r2SCAN+rVV10 predicts that a substitutional cobalt impurity at the zinc site in MgZnSe₂ (magnesium zinc selenide) (P4̄m2) (alloy with ordered site occupancies) has a dNN(Co–Se) at q = +1 of 2.38 angstrom, a displacement of Co from the lattice site in charge state +1 of 0.01 angstrom, a dNN(Co–Se) at q = 0 of 2.44 angstrom, a displacement of Co from the lattice site in charge state 0 of 0.01 angstrom, a dNN(Co–Se) at q = -1 of 2.42 angstrom and a displacement of Co from the lattice site in charge state -1 of 0.13 angstrom.